Computed values

When a niobium–oxygen defect pair (Nb_Zr–O_i) in baddeleyite (ZrO2) (charge 0, spin 1/2, about C1 symmetry, nucleus: Zr with 8 O at 2.05 to 2.38 Å, 2.19 Å from the atom with the most spin) is calculated with HSE06 (remark: this charge is never the stable one; the isotropic part lacks core polarization), the ⁹¹Zr dipolar hyperfine term T (A∥ = a_iso + 2T) is 0.50 MHz.